OsRuFe6C8 (No. 146) / LDA / E_mix (ref. RuFe3C4 and OsFe3C4, both R3): 0.263 meV per atom